| compound | case | functional | remark | E(+4/+3) − EV in bixbyite In2O3 [eV] | E(+3/+2) − EV in bixbyite In2O3 [eV] | E(+2/+1) − EV in bixbyite In2O3 [eV] |
|---|---|---|---|---|---|---|
| N-for-O substitution with H introduced near the bixbyite In2O3(001)/amorphous Al2O3 heterointerface | distance to interface 1: 0.1 Å, bixbyite In2O3 side | TASK | one site in one model; a metastable level in HSE06; the passivant doesn't stay bonded at the defect; includes a wider rearrangement of the stack; the same calculation in HSE06 missed its lab check | 0.44 | 0.61 | 0.58 |